DFT results

## Sr2TaSnO6 in P4/mmm, No. 123
DFT (PBE) results
ρ_calc: 6.654 g/cm³
avg. NN distance rNN: 2.197 Å
a-axis length: 4.131 Å
unit cell dimension c: 8.347 Å
mean distance between the tantalum site and the 6 closest atoms: 2.028 Å

## YGaAl4N6 in Cm, No. 8, +1% biaxial strain in the (001) plane
GLLB-SC results
effective mass of electrons: 0.30 m_0

## TiWO5 in I4mm, No. 107, at 12 GPa
DFT (r2SCAN) results
(V − V0)/V0: -8.488 %

## KLiNb2O6 in R3, No. 146, -1% biaxial strain in the (0001) plane
DFT (PBE) results
volume per atom: 15.4 Å³/atom

## MnTi3O4F6 in Fm-3m, No. 225
PBE+U results
maximum site-projected spin moment: 4.700 Bohr magnetons

## Zr4GeP7 in Pm, No. 6
DFT (r2SCAN) results
computed energy gap: 0.00 eV

## Ba2FeInF9 in P2_1, No. 4
PBE+U results
volume per atom: 16.8 Å³/atom

## BaSrTi2O6 in I4mm
DFT (PBEsol) results
volume per atom: 12.2 Å³/atom

## Ta2C in Fd-3m
DFT (PBEsol) results
remark: doubtful: the average over energy may be far from the value at the Fermi level itself, and can even change the other way
DOS near EF (about ±0.4 eV): 0.672 states/eV per atom

## MoPt in P-6m2, No. 187, -3% biaxial strain in the (0001) plane
DFT (PBEsol) results
remark: doubtful: differences from other cells or methods may come from unequal k-meshes, smearings or other settings
lowest optical-branch frequency at the BZ center (negative for an imaginary mode): 146.5 1/cm

## BaPbSn2O6 in Amm2, No. 38, +1% biaxial strain in the (001) plane, other dimensions held
hybrid DFT (HSE06) results
computed energy gap: 2.45 eV

## Mn2PbSb3O8 in Ama2, No. 40
DFT (r2SCAN) results
computed Eg sampled on the k-grid (possibly larger than the full-zone gap, set to 0 when less than 0.1 eV): 0.57 eV

## Al2GaP2As in P3m1, No. 156, +2% uniaxial strain along [11-20], other dimensions held
DFT (PBE) results
avg. NN distance rNN: 2.409 Å
shortest P–neighbor distance in the first coordination shell: 2.397 Å
longest P bond length in the first coordination shell: 2.428 Å

## Ge3S2Se4 in P3m1
PBE+D3(BJ) results
ρ_calc: 5.180 g/cm³
avg. NN distance rNN: 2.511 Å
a-axis length: 3.535 Å
unit cell dimension c: 17.71 Å
mean distance between the germanium site and the 6 closest atoms: 2.521 Å

## MoIrSiGe in Pmm2, No. 25
PET-OMAD-S (machine-learned potential) results
volume per atom: 13.8 Å³/atom

## BiRuO3 in R3c, -3% uniaxial strain along [0001]
DFT (PBEsol) results
volume per atom: 11.6 Å³/atom

## Pd6Ge2Si in P-6, No. 174, +0.5% biaxial strain in the (0001) plane
DFT (r2SCAN) results
volume per atom: 14.9 Å³/atom

## SnSi5Ge6 in P3m1, No. 156
PET-OMat-S (machine-learned potential) results
elastic stiffness coefficient c44: 40.25 GPa

## W3ReS8 in P-6m2, No. 187
vdW-DF-cx results
computed energy gap: 0.00 eV

## Re2SSeTe2 in P3m1, No. 156
DFT-LDA results
remark: doubtful: it includes the strain energy of another functional's geometry
formation energy per atom: 0.02 eV per atom

## PdSeS in P2_1/c, No. 14, +1% uniaxial strain along [001]
rVV10 results
volume per atom: 21.4 Å³/atom

## ordered In0.5Ga0.5N in P3m1, No. 156
DFT (r2SCAN) results
volume per atom: 13.5 Å³/atom

## scandium niobate (ScNbO4) in P-4m2, No. 115
optB86b-vdW results
remark: doubtful: it includes the strain energy of another functional's geometry
formation energy per atom: -3.12 eV per atom

## ordered MoS0.5Se1.5, nanosheet, +1.6% biaxial strain in its plane
DFT (r2SCAN) results
computed energy gap: 1.30 eV